Calculated properties

1. CH$_3$-precovered (2.5 nm⁻²), Al-terminated RuAl(100) with adsorbed RuH$_2$(PF$_3$)$_4$, surface cell area 1.61 nm²: rev-vdW-DF2 (remark: an adsorbed state may be short-lived) longest Ru-P bond length in the adsorbate 2.27 Å, longest F-P bond length in the adsorbate 1.58 Å, longest Ru-H bond length in the adsorbate 1.70 Å